Simulation summary

Ba$_4$Sr$_3$CaBi$_4$ [No. 121] by PBEsol -> ΔE$_f$ -0.75 eV per atom
NbRuPt$_2$ [No. 123] by r²SCAN-L (remark: doubtful: it includes the strain energy of another functional's geometry) -> ΔE$_f$ -0.51 eV per atom
VRuO3 [P-1] by r2SCAN -> ΔE$_f$ -1.80 eV per atom
Tl2Se5 [C2/m] by BEEF-vdW (remark: doubtful: it includes the strain energy of another functional's geometry) -> ΔE$_f$ -0.17 eV per atom
ScMo$_2$In$_4$ [No. 139] by LDA -> ΔE$_f$ 0.00 eV per atom
CsH [P63/mmc] by PET-OMAD-S+D3(BJ) (machine-learned potential) -> ΔE$_f$ -0.28 eV per atom; vs expt.: CsH (cubic, Fm-3m): formation enthalpy = -50 kJ/mol
Fe2As2TeSe [P-1] by HSE06 -> ΔE$_f$ -0.03 eV per atom
BaMgCu$_2$ [No. 194] by PBEsol -> ΔE$_f$ -0.02 eV per atom
CuAl$_2$Se$_3$I [No. 8] by r²SCAN+D3(BJ)-ATM -> ΔE$_f$ -0.84 eV per atom
Cd2ZnS2Te [P3m1] by PET-OMat-S (machine-learned potential) -> ΔE$_f$ -0.59 eV per atom
CaSiN$_2$ [No. 122] by HSE06 -> ΔE$_f$ -1.29 eV per atom
Sc8AgGa2 [C2/m] by r2SCAN -> ΔE$_f$ -0.29 eV per atom
Y6P2Sb3As [Cm] by PBEsol -> ΔE$_f$ -1.40 eV per atom
Ba2Ir3O9 [I23] by HSE06 -> ΔE$_f$ -1.36 eV per atom
Zr$_4$TaS$_{10}$ [No. 12] by PET-MAD-S 1.6 (machine-learned potential) (remark: doubtful: it includes the strain energy of another functional's geometry) -> ΔE$_f$ -1.70 eV per atom
RbK2Tl3I6 [No. 12] by PBEsol (remark: doubtful: it relaxed to a cell whose proportions differ from the given one's by over 8%) -> ΔE$_f$ -1.18 eV per atom
KVCl$_6$ [No. 216] by SCAN+rVV10 (remark: doubtful: it includes the strain energy of another functional's geometry) -> ΔE$_f$ -1.49 eV per atom
MgZn$_3$S$_2$Se$_2$ [No. 6] by WC -> ΔE$_f$ -0.90 eV per atom
Sc$_4$Ti$_2$Zn$_7$ [No. 160] by HSE06 (remark: doubtful: it includes the strain energy of another functional's geometry) -> ΔE$_f$ -0.20 eV per atom
Sn$_6$Te$_4$Se [No. 5] by MS0 (remark: doubtful: it includes the strain energy of another functional's geometry) -> ΔE$_f$ -0.11 eV per atom
V3WAl2C2 [P3m1] by TM (remark: doubtful: it includes the strain energy of another functional's geometry) -> ΔE$_f$ -0.46 eV per atom
TiRh$_5$Zn$_2$ [No. 139] by LDA (remark: doubtful: it includes the strain energy of another functional's geometry) -> ΔE$_f$ -0.49 eV per atom
Sc$_2$Sb$_2$Se$_3$Te$_3$ [No. 8], 2D form, 1L by LDA (remark: doubtful: it includes the strain energy of another functional's geometry) -> ΔE$_f$ -0.71 eV per atom
InGa3Al2N6 [C2] by r²SCAN+D3(BJ) (remark: doubtful: it includes the strain energy of another functional's geometry) -> ΔE$_f$ -0.89 eV per atom